Within r²SCAN+rVV10, the (001) surface plane of Fe4 Ni1 Pd4 in #139 (3.6 Å film) (remark: doubtful) is found to have a density of states within about 0.2 eV of the Fermi level of 0.808 states/eV per atom and a spin polarisation near the Fermi level of -59.35 %.

The (11-20) surface plane of Ba3 Ca1 in #187 (8.4 Å film) was studied in r2SCAN meta-GGA (remark: doubtful: a label or description may not fit the structure that was computed), where its density of states within about 0.2 eV of the Fermi level equals 1.519 states/eV per atom.

Within mBEEF, As3 Mo1 P1 Ta3 in #8 is found to have a density of states within about 0.2 eV of the Fermi level of 0.378 states/eV per atom.

The (101) surface plane of Al1 Mn2 in #139 (10.5 Å film) was studied in DFT (PBEsol) (remark: doubtful), where its density of states within about 0.2 eV of the Fermi level equals 1.245 states/eV per atom.

The (10-10) surface plane of Al4 Ir1 Ni1 Rh2 in #166 (6.0 Å film) was studied in r²SCAN+rVV10, where its density of states within about 0.2 eV of the Fermi level equals 0.269 states/eV per atom.

Within DFT (PBEsol), the (101) surface plane of Mn5 Nb4 Zr1 in #123 (9.0 Å film) is found to have a density of states within about 0.2 eV of the Fermi level of 0.722 states/eV per atom, a spin polarisation near the Fermi level of 0.37 % and a largest spin moment on one atom of 3.596 μB.

Within vdW-DF-cx, the (100) surface plane of Cu5 Pd7 in #12 (10.8 Å film) is found to have a density of states within about 0.2 eV of the Fermi level of 1.295 states/eV per atom.

Within DFT (PBEsol), the (11-20) surface plane of Ag3 Al3 Cu2 in #160 (4.2 Å film) (remark: doubtful) is found to have a density of states within about 0.2 eV of the Fermi level of 0.404 states/eV per atom.

Within r2SCAN meta-GGA, the (001) surface plane of In1 Sn2 in #139 (22.1 Å film) is found to have a density of states within about 0.2 eV of the Fermi level of 0.506 states/eV per atom.

The (110) surface plane of Ca2 Cu1 La1 in #99 (5.1 Å film) was studied in r²SCAN+SOC, where its density of states within about 0.2 eV of the Fermi level equals 0.879 states/eV per atom.

The (001) surface of FeNi2 in Cmcm (7.0 Å film) was studied in DFT (PBEsol), where its density of states within about 0.2 eV of the Fermi level equals 0.935 states/eV per atom, its spin polarisation near the Fermi level equals -64.15 % and its largest spin moment on one atom equals 2.994 μB.

Within DFT (PBEsol), the (110) surface plane of Nb5 Ta4 Ti1 in #123 (9.3 Å film) is found to have a density of states within about 0.2 eV of the Fermi level of 1.452 states/eV per atom.

The (10-10) surface plane of Ba1 Ga4 Pt2 Rh1 in #166 (6.1 Å film) was studied in r2SCAN meta-GGA, where its density of states within about 0.2 eV of the Fermi level equals 0.529 states/eV per atom.

Ru5 Si4 Ta1 in #123 was studied in r²SCAN+rVV10+SOC (remark: doubtful), where its density of states within about 0.2 eV of the Fermi level equals 0.305 states/eV per atom.

Within r2SCAN meta-GGA, the (100) surface plane of La1 Se1 Sn1 in #129 (4.2 Å film) (remark: doubtful) is found to have a density of states within about 0.2 eV of the Fermi level of 0.135 states/eV per atom.

Al2 C1 Y6 in #225 was studied in r²SCAN+SOC, where its density of states within about 0.2 eV of the Fermi level equals 0.672 states/eV per atom.